Simulation summary

According to DFT (r2SCAN), the Pd₄NiSr (101̄0) surface (P6̄m2) has a surface energy of 1.34 J/m2.

According to r²SCAN+rVV10, the MgCs₂Te₂ (110) surface (Ibam) has a surface energy of 0.23 J/m2.

At the r²SCAN+rVV10 level, the Sn₄Pd₄CoZr₄ (111) surface (P4̄3m) shows a surface energy of 1.90 J/m2.

According to DFT (r2SCAN), the Co₃Zr (011̄5) surface (R3̄m) has a surface energy of 2.34 J/m2.